{"compound": "gas-phase dissociative electron attachment e⁻ + InH2(tBu) → InH(tBu) + H⁻", "method": "ωB97M-V//ωB97X-D3(BJ)", "remark": "not checked against measurements", "thermochemical threshold at 0 K [eV]": 2.22}
{"compound": "zinc-blende ZnSe", "space_group": "F-43m", "system": "Cl-for-Se substitution, each chemical potential set to the energy per atom of the pure element", "method": "rev-vdW-DF2 with HSE06 band edges", "remark": "not checked against measurements", "E_form (EF at midgap) [eV]": -0.27, "q minimizing the formation energy E_f(q) at EF = Eg/2 above the VBM [e]": 1}
{"compound": "gaseous RhH2F", "system": "name: fluorodihydridorhodium", "method": "binary-encounter-Bethe (BEB) theory on Hartree-Fock orbitals with an ωB97M-V threshold", "remark": "not checked against measurements; Hartree-Fock's electronic state may differ from DFT's; a species has a lower, rearranged form", "electron-impact ionization rate constant (Maxwellian EEDF, Te = 2 eV) [m³/s]": 1.1e-16, "electron-impact ionization rate constant (Maxwellian EEDF, Te = 3 eV) [m³/s]": 1e-15, "electron-impact ionization rate constant (Maxwellian EEDF, Te = 5 eV) [m³/s]": 7.5e-15, "electron-impact ionization rate constant (Maxwellian EEDF, Te = 10 eV) [m³/s]": 4.3e-14}
{"compound": "RuSi (ruthenium monosilicide)", "space_group": "Pm-3m", "system": "free-standing (110) slab, 0.62 nm thick,, 3-atomic-layer film with current flowing along [001] at 300 K", "method": "PBEsol on rescaled r²SCAN geometries", "remark": "not checked against measurements", "Sharvin conductance per unit width with EF shifted by -0.2 eV [G₀/nm]": 8.13, "Sharvin conductance per unit width with EF shifted by -0.1 eV [G₀/nm]": 8.12, "Sharvin conductance per unit width with EF shifted by +0.1 eV [G₀/nm]": 8.00, "Sharvin conductance per unit width with EF shifted by +0.2 eV [G₀/nm]": 7.65}
{"compound": "an isolated pair of neutral Sn and Tl atoms", "system": "lowest electronic state found, relative to the separate atoms", "method": "scalar-relativistic ωB97M-V", "remark": "not checked against measurements", "potential energy of interaction with the atoms 0.4 Å apart [eV]": 8775.3, "potential energy of interaction with the atoms 0.45 Å apart [eV]": 6143.7, "potential energy of interaction with the atoms 0.5 Å apart [eV]": 4456.3, "potential energy of interaction with the atoms 0.6 Å apart [eV]": 2512.1, "potential energy of interaction with the atoms 0.7 Å apart [eV]": 1458.7, "potential energy of interaction with the atoms 0.8 Å apart [eV]": 874.0}
{"compound": "adsorbate-free Ir (111) facet", "system": "surface Ir atom (bonded to 9 Ir, and to I of the adsorbate; level with the adsorbate-free surface's top heavy atom; one of 3 alike) beside intact adsorbed HfI4, adsorbate coverage of 0.98 per nm²", "method": "r²SCAN ΔSCF on r²SCAN+rVV10 geometries", "remark": "its lab check passed, but had no case like this; partly dissociated, with a bond stretched by over 18%; at best metastable, as a reacted form is lower", "Fermi-referenced Ir 4f7/2 XPS binding energy calibrated to a single measured peak [eV]": 60.40, "Ir 4f7/2 relative binding energy (substrate line set to zero) [eV]": -0.41, "initial-state part of BE(Ir 4f7/2) − BE(substrate Ir 4f7/2) [eV]": -0.41, "Ir 4f7/2 final-state shift vs. the substrate line [eV]": 0.00}
{"compound": "4H-carborundum", "system": "Sb-for-C substitution, 4H phase, C h-site, charge state 0, spin magnetic moment 1 μB", "method": "PBEsol", "remark": "from a small supercell, whose images affect the defect strongly; sensitive to a small gap between the defect's levels", "longitudinal force constant ΦL(Sb–Si) for the 2 Si atoms nearest to Sb [eV/Å²]": 17.1, "spring constant for stretching between antimony and the 3rd to 4th closest silicon atoms [eV/Å²]": 15.8}
{"compound": "trigonal Te", "space_group": "P3121", "system": "interstitial Mo", "method": "r²SCAN+rVV10", "remark": "this charge state isn't settled", "Q_Bader(Mo), q = +1 [e]": 0.72, "Q_Bader(Mo), q = 0 [e]": 0.63}
{"compound": "zinc-blende boron nitride", "system": "interstitial Fe atom, q = +2, defect density 1×10²⁰ cm⁻³, without phonon-carrier scattering", "method": "HSE06 (partly with r²SCAN force constants) + T-matrix and Boltzmann transport", "remark": "the same calculation in r2SCAN missed its lab check on dopants that give free carriers; the defect's scattering is probably a little low; from a small supercell, whose images affect the defect strongly; rough, as a distortion around the defect is nearly unstable", "lattice thermal conductivity κL at 300 K for a boundary mean free path of 20 nm [W/m-K]": 49.9, "lattice thermal conductivity κL at 300 K for a boundary mean free path of 100 nm [W/m-K]": 101, "lattice thermal conductivity κL at 300 K for a boundary mean free path of 1000 nm [W/m-K]": 145}
{"compound": "ZrO2 (zirconium(IV) oxide)", "space_group": "Pca2_1", "system": "K-for-Zr substitution", "method": "r²SCAN with HSE06 band edges + a polaron self-interaction correction", "remark": "a charge may not be stable; such peaks were too low in GaN", "luminescence band maximum for radiative capture of an electron by the defect with charge -2 [eV]": 2.55}
{"compound": "the reaction CH3CH(CH2)CH3* → CH3CH(CH2)CH2* + H* on Al/Ir-terminated IrAl(110)", "method": "r²SCAN+rVV10//rev-vdW-DF2", "remark": "the same calculation in rev-vdW-DF2 missed its lab check", "forward barrier Ea,fwd, referenced to the adsorbed reactant [eV]": 0.39}
{"compound": "monoclinic HfO2(010) between W(110) electrodes", "system": "O atom (bonded to 3 Hf at 2.09 to 2.27 Å and 1 W at 2.15 Å; 2.1 Å into the monoclinic HfO2(010) from the electrode's outer plane) in a stack", "method": "r²SCAN ΔSCF", "remark": "atoms' shifts narrowly missed their lab check; one small model of the interface; the shift's zero is unsure by a few tenths of an eV", "O 1s core-level shift with respect to the mean binding energy 3–5.5 Å from the metal in m-HfO2(010) [eV]": 0.33}
{"compound": "(001) twin boundary in m-HfO2", "method": "PBEsol", "remark": "not checked against measurements; may depend on the cell's size", "work of separation, W_sep [J/m2]": 2.81}
{"compound": "β-trisilicon tetranitride", "system": "O-for-N substitution next to a C-for-Si substitution, q = 0, S = 1/2, 3-fold coordinated N site with a mean Si–N distance of 1.73 Å, approximate Cs symmetry", "method": "PBEsol on HSE06 geometries", "sum of C atomic spin populations [electrons]": 0.56, "sum of N atomic spin populations [electrons]": 0.29, "sum of O atomic spin populations [electrons]": 0.00, "sum of Si atomic spin populations [electrons]": 0.15}
{"compound": "Sn at the Σ3 (111)[1-10] symmetric tilt grain boundary in bcc Mo", "system": "one solute atom per 0.69 nm²", "method": "r2SCAN", "remark": "only its sign was checked against measurements", "Rice-Wang change in work of separation per solute atom, solute left in its as-cleaved position (negative if embrittling) [eV]": -1.31, "Δ(2γ_int), solute left at its as-cleaved site [J/m2]": -0.31}
{"compound": "TiC", "space_group": "Fm-3m", "system": "Si migration by the vacancy mechanism, on Ti's site, paired with a vacancy of Ti, rich limits set by the pure elements or spontaneous vacancies, ignoring other compounds", "method": "r2SCAN", "remark": "this method missed its lab check; an upper bound; a lower path may be missing; diffusion in real samples may be far faster", "diffusion activation energy at the equilibrium vacancy concentration under Ti-rich conditions [eV]": 9.06, "diffusion activation energy at the equilibrium vacancy concentration under C-rich conditions [eV]": 8.26}